amorphous InGaZnO₄ quenched at 270 K/ps, O atom (bonded to 2 In and 2 Zn at 1.95 to 2.24 Å), defect-free, melt-quenched sample 5 / HSE06 on r2SCAN geometries (remark: such values missed their lab check; a learned potential made the glass) / quadrupole coupling C_Q of ¹⁷O: -2.79 MHz
a-InGaZnO (In:Ga:Zn = 3:1:2), O atom (bonded to 3 In and 1 Ga; 2.95 Å from the defect) at an O vacancy holding one H (charge +1; as H on metal; the missing O was bonded to 3 In; nearest metals In at 2.0 Å, In at 2.0 Å, In at 2.2 Å, Ga at 3.5 Å and Zn at 3.7 Å) / HSE06 on r2SCAN geometries (remark: such values missed their lab check; a learned potential made the glass; the sign means little, as η is near 1) / quadrupole coupling C_Q of ¹⁷O: -1.74 MHz
a-InGaZnO (In:Ga:Zn = 2:1:2), O atom (neighbours In at 2.13 Å (which has 5 O), In at 2.20 Å (6 O), In at 2.22 Å (5 O), In at 2.52 Å (6 O); 2.34 Å from the defect) at an O vacancy (charge +2; the missing O was bonded to 3 In and 1 Zn; nearest metals In at 2.1 Å, Zn at 2.1 Å, In at 2.3 Å, In at 2.7 Å and In at 3.3 Å) / r2SCAN (remark: such values missed their lab check; a learned potential made the glass) / quadrupole coupling C_Q of ¹⁷O: 4.12 MHz / field-gradient asymmetry η: 0.35